Zr₃Hf₄C₂N₅ in P1, neutral Zr-site vacancy (site 1 of 3), 42-atom host supercell by GGA-PBEsol -> density of electronic states g(E) within roughly 0.4 eV on either side of the Fermi level 0.242 states/eV per atom
Nb₂CN in Imm2 by HSE (remark: doubtful: it includes the strain energy of another functional's geometry) -> formation enthalpy -0.81 eV/atom
(100)-oriented Ru₂Cr surface in Pnma, t_film = 7.7 Å by TM -> density of electronic states g(E) within roughly 0.2 eV on either side of the Fermi level 1.144 states/eV per atom
Rh₃ScSi₇ in R3̄c by vdW-DF2 -> density of electronic states g(E) within roughly 0.4 eV on either side of the Fermi level 0.245 states/eV per atom
AlGaFe₂ in Fm3̄m, neutral Fe-site vacancy, 32-atom host supercell by HSE (remark: doubtful: the run may have ended in a false, metastable or unconverged electronic or spin state) -> density of electronic states g(E) within roughly 0.4 eV on either side of the Fermi level 0.286 states/eV per atom, spin polarisation near the Fermi level -25.62 %, total magnetization of the cell 34.54 μB, maximum local spin moment 3.079 μB
WIn₂Ba₃O₉ in P3̄m1, neutral Ba-site vacancy (site 1 of 2), pure-element reservoirs, 45-atom supercell by GGA-PBEsol -> E_form 8.36 eV
Cu₆Ni₆Ag₂Co in Fmm2 by MACE-MPA-0 (machine-learned potential) -> volume per atom 12.3 Å³ per atom
Y2RuFeSi2 in P-4m2, Ge substituting for Si, 1 in 8 by SevenNet-l3i5 (machine-learned potential) -> substitution energy E_sub 0.21 eV